Computed values

## RbKNaTiOF5 (space group No. 44)
AM05 results
remark: doubtful: the cell and its end members may not have kept one structure
E_mix (ref. K2NaTiOF5 and Rb2NaTiOF5, both I4mm): 1.299 meV atom⁻¹